First-principles data

compound; space group; functional; calculated offset of the lowest direct gap above the band gap Eg in a free-standing single layer [eV]; depth of the highest occupied state below the vacuum level in an isolated layer [eV]; vacuum level difference across the freestanding monolayer [eV]; calculated band gap shift of the free-standing single layer relative to the bulk [eV]; 2D magnetization M2D of a freestanding layer [μB per nm²]
BC8N; Pc; r2SCAN+rVV10; 0.00; 4.22; 0.00; 0.04; 0